Ge2N2O (space group Cm), W substituting for Ge, 1 in 12 by HISS -> calculated electronic gap between occupied and empty levels 2.591 eV, net spin magnetisation per cell 2 Bohr magnetons, highest spin magnetic moment among all atomic sites 0.891 Bohr magnetons
Cl6HOs (space group C2/m), Tc substitutional on Os (TcOs), 1-in-4 replacement by HSE -> calculated electronic gap between occupied and empty levels 0.979 eV, net spin magnetisation per cell 1 Bohr magnetons, highest spin magnetic moment among all atomic sites 1.802 Bohr magnetons
In3Al2AsSb4 (space group C2) by DFT-LDA -> calculated electronic gap between occupied and empty levels 0.000 eV
ClCuH3N (space group I2_13), neutral N-on-Cl antisite defect (NCl), 48-atom simulation cell by DD-r2SCANH -> calculated electronic gap between occupied and empty levels 3.922 eV, net spin magnetisation per cell 2 Bohr magnetons, highest spin magnetic moment among all atomic sites 1.161 Bohr magnetons
As4In6NP (space group C2), Cd substitutional on In (CdIn) (site 3 of 3), 1-in-24 replacement by HSE -> calculated electronic gap between occupied and empty levels 0.000 eV
Ga2In6O8Pt (space group Fm-3m), Cd substitutional on In (CdIn), 1-in-12 replacement by HSE (remark: doubtful) -> calculated electronic gap between occupied and empty levels 0.480 eV
NiAs-type MgTe (space group P63/mmc), Ge substituting for Te, 6.25% Ge by vdW-DF-cx -> calculated electronic gap between occupied and empty levels 0.080 eV
Ca2Ga2O5 (space group Ima2), Co substitutional on Ga (CoGa) (4-fold site), 25% Co-doped by TASK -> calculated electronic gap between occupied and empty levels 0.949 eV
Ag2GeHgTe4 (space group I-4), Cd substitutional on Ag (CdAg) (site 1 of 2), 1-in-8 replacement by r2SCAN+rVV10 -> calculated electronic gap between occupied and empty levels 0.000 eV
As2CaCu2Sr (space group P-3m1), neutral Cu-on-As antisite defect (CuAs), 24-atom simulation cell by HSE -> calculated electronic gap between occupied and empty levels 0.000 eV
LaRhC2 (space group P41), Ni substituting for Rh, 1 in 8 by HSE -> calculated electronic gap between occupied and empty levels 0.000 eV
MgO3V (space group Cmcm), Au substitutional on vanadium (Au_V), 25% Au-doped by GGA-PBEsol -> calculated electronic gap between occupied and empty levels 0.044 eV